| Compound | Symmetry | System | Functional | Remark | Substitution energy [eV] |
|---|---|---|---|---|---|
| rhombohedral NaBiTi2O6 | R3, #146 | Sb(Ti) defect (3-fold site), 1 out of 8 | r²SCAN | doubtful | 6.88 |
| hexagonal WMoS2Se2 | P-6m2, #187 | Nb(W) defect, 1 out of 4 | LDA | doubtful: it includes the strain energy of another functional's geometry | -1.06 |
| orthorhombic Pb5SeTe4 | Fmmm, #69 | Ga(Pb) defect (next to 4 Se and 2 Te), 1 out of 15 | PBE | - | 1.05 |
| orthorhombic LiC | Immm, #71 | P(C) defect, 1 out of 16 | PBEsol | - | 1.34 |
| orthorhombic Pd2GeSi | Pmc21, #26 | Al(Si) defect, 1 out of 8 | MACE-MPA-0 (machine-learned potential) | - | -0.63 |
| orthorhombic Ca2BiNbO6 | Amm2, #38 | Sr(Ca) defect, 1 out of 8 | r²SCAN | - | -0.03 |
| bcc elemental rubidium | - | potassium substitutional, 1 out of 32 | PBE | - | 0.02 |
| rhombohedral TiNbC2 | R-3m, #166 | P(C) defect, 1 out of 14 | PET-OMat-S (machine-learned potential) | - | 1.09 |
| trigonal Ga4Te3Se | P3m1, #156 | Br(Te) defect (site 2 of 3), 1 out of 12 | r²SCAN+D3(BJ) | doubtful | 0.36 |
| HfTaSe4 | P-3m1 | S substituting for Se (next to 3 Hf), 1 in 16 | rev-vdW-DF2 | - | -0.64 |
| rhombohedral InAl3O6 | R3, #146 | Pb(In) defect, 1 out of 4 | PBEsol | - | 2.89 |
| rhombohedral In3GaAs4 | R3m, #160 | Pb(Ga) defect, 1 out of 4 | PBE | - | 0.94 |
| rhombohedral Co3PtSi4 | R3, #146 | Zn(Co) defect, 1 out of 12 | r²SCAN | doubtful: it includes the strain energy of another functional's geometry | 2.42 |
| wurtzite ZnTe | P63mc, #186 | As(Te) defect, 1 out of 18 | PBEsol | - | 1.09 |
| trigonal ZrPt2Se6 | P-3m1, #164 | I(Se) defect (site 2 of 3), 1 out of 24 | LDA | doubtful: it includes the strain energy of another functional's geometry | 0.02 |
| Cd2SnGeO6 | R3 | Bi substituting for Ge, 1 in 4 | LDA | doubtful: it includes the strain energy of another functional's geometry | 3.24 |
| hexagonal WMo2C3 | P-6m2, #187 | vanadium-for-W substitution, 1 out of 4 | MACE-MPA-0 (machine-learned potential) | - | -0.34 |
| orthorhombic TaTi3Si4 | Pmmm, #47 | Sn(Ta) defect, 1 out of 4 | PET-OMat-S (machine-learned potential) | - | 1.75 |
| tetragonal La2Sb | I4/mmm, #139 | Pb(Sb) defect, 1 out of 10 | r²SCAN | - | 1.23 |
| orthorhombic Sn3GeO8 | Immm, #71 | Bi(Sn) defect (site 2 of 2), 1 out of 6 | LDA | - | 3.01 |
| trigonal In5AlN6 | P3m1, #156 | As(N) defect (site 4 of 6), 1 out of 24 | PBE | doubtful | 1.47 |
| trigonal Cd2SeTe | P3m1, #156 | Sb(Te) defect, 1 out of 9 | MACE-MPA-0 (machine-learned potential) | - | 1.22 |
| orthorhombic SnGe2SiO8 | Cmm2, #35 | Bi(Ge) defect (site 1 of 2), 1 out of 4 | MACE-MPA-0 (machine-learned potential) | - | 3.33 |
| LuRu2Si2 | I4/mmm | Ge substituting for Si, 1 in 10 | PET-OMat-S (machine-learned potential) | - | 0.71 |
| ZrSnO4 | P-3m1 | Cl substituting for O (next to 3 Sn), 1 in 16 | LDA | doubtful: it includes the strain energy of another functional's geometry | 2.30 |
| MoSTe | - | Br substituting for Te in a sheet, 1 in 12 | LDA | doubtful: it includes the strain energy of another functional's geometry | 0.08 |
| rhombohedral CdPbSTe | R3m, #160 | Al(Pb) defect, 1 out of 7 | WC | doubtful: it includes the strain energy of another functional's geometry | -0.20 |
| hP12-WB2 | - | P(B) defect (site 2 of 3), 1 out of 32 | PBE | - | 4.55 |
| tetragonal InBi | P4/nmm, #129 | Pb(In) defect, 1 out of 16 | SevenNet-l3i5 (machine-learned potential) | - | 0.07 |
| orthorhombic CoP | - | Ni(Co) defect, 1 out of 16 | PET-OMat-S (machine-learned potential) | - | 0.46 |
| TlCl | Cmcm | Se substituting for Cl, 1 in 12 | PBEsol | - | 2.44 |
| cubic V6SiAs | Pm-3, #200 | Ge(As) defect, 1 out of 4 | PBE | - | 0.52 |